First-principles data

Q: What does r2SCAN meta-GGA give for substitutional lanthanum on the calcium site in dicalcium cuprate (Ca2CuO3) (Immm) (1 of 10 replaced)?
A: The DOS within ~0.4 eV of EF is 0.173 states/eV per atom.